Simulation summary

| Compound | Symmetry | measured | Method | Formation energy [eV/atom] |
|---|---|---|---|---|
| wurtzite ZnS | P6$_{3}$mc | ZnS (zinc blende, F-43m): formation enthalpy = -49.2 kcal/mol (298 K) | r2SCAN+rVV10 | -0.97 |
| smithsonite (ZnCO$_{3}$) | - | formation enthalpy = -812.78 kJ/mol (smithsonite, 298 K) | r²SCAN | -1.57 |
| wolframite-type MoMgO$_{4}$ | P2/c | MoMgO4 (C2/m): formation enthalpy = -329.9 kcal/mol, or -2.384 eV/atom (298 K) | r2SCANh | -2.46 |
| ZnBi$_{2}$B$_{2}$O$_{7}$ | Pba2 | - | HSE | -1.82 |
| ThSi2 | P6/mmm | formation enthalpy = -174.1 kJ/mol (hexagonal, 298 K) | HSE06+D3 | -0.76 |
| NdGaO3 | Pnma | - | BEEF-vdW | -2.63 |
| orthorhombic BaBr2 | Pnma | formation enthalpy = -2.616 eV/atom (298 K) | r2SCAN+D4 | -2.56 |
| Pb$_{2}$RbBr$_{5}$ | I4/mcm | - | r2SCAN+rVV10, corrected for spin-orbit coupling | -1.25 |
| Li2In2SiS6 | Cc | - | GGA-PBE | -0.87 |
| AlLiSi$_{2}$O$_{6}$ | C2/c | formation enthalpy = -3055 kJ/mol (α-spodumene) | LDA | -3.14 |
| W10O29 | P2/m | formation enthalpy = -16200 kJ/mol for W20O58 (monoclinic) | r2SCAN+rVV10, corrected for spin-orbit coupling | -2.31 |
| Ag$_{2}$KPS$_{4}$ | I$\bar{4}$2m | - | vdW-DF3-opt2 | -0.51 |
| quartz-type GaAsO$_{4}$ | - | formation enthalpy = -240.6 kcal/mol (298 K) | RPBE | -1.35 |
| rhombohedral TaAgO$_{3}$ | R3c | - | GGA-PBE | -1.98 |
| B2 AlSc | Pm$\bar{3}$m | - | GGA-PBEsol | -0.47 |
| alpha-CaF$_{2}$ | - | formation enthalpy = -1228 kJ/mol (298 K) | revPBE+D3 | -3.92 |